Computed values

- adsorbed Ta(CH₃)₂ on Si-terminated TaSi₂(101̄2): RPBE//rev-vdW-DF2 (remark: the same calculation in rev-vdW-DF2 missed its lab check) formation energy (against Ta(s), CH4(g) and H2(g)) 1.54 eV